Calculated properties

reduced-density amorphous InGaZnO₄ (ρ = 5.53 g cm⁻³), O atom (bonded to 1 Ga and 2 Zn; 3.25 Å from the defect) at an O vacancy holding one H (charge -1; as H on metal; the missing O was bonded to 1 In and 2 Ga; nearest metals Ga at 1.6 Å, In at 2.1 Å, Ga at 2.5 Å, Zn at 3.4 Å and In at 3.5 Å) / r2SCAN (remark: such values missed their lab check; a learned potential made the glass; metals trap two of the electrons, and in HSE06 such forms are almost never as stable as charge +1; includes a lasting rearrangement of the glass) / quadrupole coupling C_Q of ¹⁷O 4.28 MHz / field-gradient asymmetry η 0.81
amorphous oxide with a metal composition of In:Ga:Zn = 2:2:1, O atom (neighbours Ga at 1.82 Å (which has 4 O), In at 2.11 Å (5 O), In at 2.27 Å (6 O); 2.36 Å from the defect) at interstitial H (charge -1; as H on metal; nearest metals In at 2.0 Å, Ga at 2.1 Å, In at 2.2 Å, Ga at 2.6 Å and Ga at 3.0 Å) / HSE06 on r²SCAN geometries (remark: such values missed their lab check; a learned potential made the glass; usually not the lowest form at this charge) / quadrupole coupling C_Q of ¹⁷O -5.25 MHz / field-gradient asymmetry η 0.87
amorphous In-Ga-O with In:Ga = 1:1, O atom (bonded to 3 In and 1 Ga; 2.73 Å from the defect) at an O vacancy (charge +2; the missing O was bonded to 3 In and 1 Ga; nearest metals Ga at 2.0 Å, In at 2.3 Å, In at 2.5 Å, In at 2.7 Å and In at 3.3 Å) / r2SCAN (remark: such values missed their lab check; a learned potential made the glass) / quadrupole coupling C_Q of ¹⁷O -1.19 MHz / field-gradient asymmetry η 0.88
amorphous In-Zn-O with In:Zn = 1:3, O atom (bonded to 3 In and 1 Zn; 3.63 Å from the defect) at an O vacancy (charge +2; the missing O was bonded to 1 In and 4 Zn; nearest metals Zn at 2.0 Å, Zn at 2.0 Å, In at 2.3 Å, Zn at 2.8 Å and Zn at 2.9 Å) / r2SCAN (remark: such values missed their lab check; a learned potential made the glass; the sign means little, as η is near 1) / quadrupole coupling C_Q of ¹⁷O 1.58 MHz / field-gradient asymmetry η 0.99